DFT results

We ran HSE06 ΔSCF on r2SCAN geometries on tantalum in an interstitial position in α-Al2O3 (charge +3, atom: Ta with 6 O at 1.90 to 2.31 Å, part of the defect) (remark: such values missed their lab check, which had only other elements; the frozen core may make Ta's shifts 10 to 20% too large) and found that its Ta 4f core-level shift with respect to Ta_Al in the +2 charge state is -2.62 eV.